Calculations on hexagonal SrRh6SiP3 in #187 with DFT-r2SCAN yield an elastic stiffness constant C11 of 331 GPa, an elastic stiffness constant C12 of 122 GPa, an elastic stiffness constant C13 of 161 GPa, an elastic stiffness constant C33 of 290 GPa and an elastic stiffness constant C44 of 49.8 GPa.